Simulation summary

| compound | symmetry | system | experiment | method | result |
|---|---|---|---|---|---|
| MgAu<sub>3</sub> | Pmmn | - | - | r2SCAN meta-GGA | magnetization M 0.00 Bohr magnetons per atom |
| LiAuCl<sub>2</sub> | I222 | - | - | HSE06 hybrid DFT | E<sub>form</sub> -1.09 eV/atom |
| MgMnO<sub>2</sub>(OH)<sub>2</sub> | C2/c | - | - | GGA-PBE | largest atom-resolved magnetic moment 2.39 μ_B; μ_0M_s 0.00 T; ferromagnetic stabilization energy relative to the lowest competing magnetic order -11 meV per magnetic atom |
| Li<sub>3</sub>MnN<sub>2</sub> | I-42d | - | Li3MnN2 (cubic, CaF2-type superstructure): density = 3.07 g/cm³ (X-ray diffraction) | r2SCAN meta-GGA | mass density 3.13 g cm⁻³; formation energy with respect to competing phases 79 meV atom⁻¹; atomization energy per atom 3.49 eV/atom |
| NaZr<sub>2</sub>VF<sub>11</sub> | C2/m | - | - | r2SCAN+U | largest atom-resolved magnetic moment 2.27 μ_B; μ_0M_s 0.00 T; ferromagnetic stabilization energy relative to the lowest competing magnetic order -1 meV per magnetic atom |
| PbBi<sub>2</sub>Se<sub>4</sub> | R-3m | - | - | GGA-PBE | atomic volume 31.4 A^3/atom |
| BaPdF<sub>4</sub> | I4/mcm | - | - | HSE06 hybrid DFT | magnetization M 0.00 Bohr magnetons per atom |
| Tl<sub>2</sub>HgTe<sub>2</sub> | I-42d | - | - | r2SCAN+rVV10 | E<sub>form</sub> -0.23 eV/atom |
| Co<sub>4</sub>F<sub>11</sub> | P1 | - | - | r2SCAN+U | calculated smallest valence-to-conduction band separation at the same k-point 1.39 eV |
| Cs<sub>2</sub>AgSb | Cmcm | - | - | HSE06 hybrid DFT | calculated smallest valence-to-conduction band separation at the same k-point 1.79 eV |
| K4Ac7Cl25 | Pm | - | - | HSEsol | E<sub>form</sub> -2.61 eV/atom |
| Ga<sub>2</sub>ZrI<sub>6</sub> | R-3 | - | - | r2SCAN+rVV10 | mass density 4.84 g cm⁻³; formation energy with respect to competing phases 12 meV atom⁻¹; atomization energy per atom 3.03 eV/atom |
| CsMnVO<sub>4</sub> | F-43m | - | - | r2SCAN meta-GGA | mass density 3.33 g cm⁻³; formation energy with respect to competing phases 25 meV atom⁻¹; atomization energy per atom 5.25 eV/atom |
| Sr<sub>2</sub>RuTaO<sub>6</sub> | C2/m | - | - | r2SCAN meta-GGA | E<sub>form</sub> -2.75 eV/atom |
| Ni<sub>2</sub>PtAl<sub>3</sub> | P-3m1 | - | - | r2SCAN meta-GGA | calculated VBM–CBM gap 0.00 eV |
| Sr2MgUO6 | P21/c | - | - | HSE06 hybrid DFT | calculated VBM–CBM gap 4.04 eV |
| Mn(CN)<sub>2</sub> | P4<sub>2</sub>nm | - | - | r2SCAN meta-GGA | mass density 1.58 g cm⁻³; formation energy with respect to competing phases 370 meV atom⁻¹; atomization energy per atom 5.49 eV/atom |
| LaAlH<sub>6</sub> | R-3m | - | - | r2SCAN meta-GGA | mass density 3.76 g cm⁻³; atomization energy per atom 3.02 eV/atom |
| TmMg<sub>3</sub> | P6<sub>3</sub>/mmc | spin polarization neglected | - | r2SCAN meta-GGA | mass density 4.10 g cm⁻³; Fermi-level density of states 0.858 per eV per atom |
| Cu2TiSn | Fm-3m | - | - | r2SCAN meta-GGA | mass density 8.11 g cm⁻³; formation energy with respect to competing phases 122 meV atom⁻¹; atomization energy per atom 4.00 eV/atom; Fermi-level density of states 0.48 per eV per atom |
| Li<sub>2</sub>CuBN<sub>2</sub> | P4<sub>2</sub>/mnm | - | - | r2SCAN meta-GGA | magnetization M 0.00 Bohr magnetons per atom |
| LaAc3Fe4O12 | R32 | - | - | r2SCAN+U | E<sub>form</sub> -2.85 eV/atom |
| Ti<sub>2</sub>Co<sub>4</sub>SnSi | R-3m | - | - | GGA-PBE | largest atom-resolved magnetic moment 1.03 μ_B; μ_0M_s 0.45 T; modulus of the electron spin polarization P(E<sub>F</sub>) 88 %; ferromagnetic stabilization energy relative to the lowest competing magnetic order 27 meV per magnetic atom |
| Rb<sub>2</sub>FeAuF<sub>6</sub> | I4/m | - | - | r2SCAN+U | E<sub>form</sub> -2.39 eV/atom |
| K2Cr2NF5 | P4/mmm | - | - | r2SCAN+U | calculated smallest valence-to-conduction band separation at the same k-point 1.06 eV |
| MgTiVB<sub>6</sub> | P-6m2 | - | - | GGA-PBE | magnetization M 0.00 Bohr magnetons per atom |
| MgB4 | Pnma | - | density = 2.495 g/cm³ (pycnometry) | r2SCAN meta-GGA | mass density 2.52 g cm⁻³; formation energy with respect to competing phases -7 meV atom⁻¹; atomization energy per atom 5.47 eV/atom |
| NbI<sub>2</sub>Cl<sub>2</sub> | Immm | - | - | HSE06 hybrid DFT | calculated VBM–CBM gap 0.00 eV |
| Tc<sub>2</sub>Pt | P-62m | - | - | GGA-PBE | magnetization M 0.00 Bohr magnetons per atom |
| tetragonal perovskite SrZrO<sub>3</sub> | - | - | - | G₀W₀@r2SCAN, before the exciton | one-shot GW bandgap before subtracting the exciton binding energy 5.81 eV |
| Fe<sub>8</sub>Zn<sub>2</sub>C | Cmmm | - | - | r2SCAN meta-GGA | E<sub>form</sub> 0.07 eV/atom |
| CsCr<sub>2</sub>OF<sub>5</sub> | I4<sub>1</sub>md | - | - | GGA-PBE | atomic volume 15.3 A^3/atom |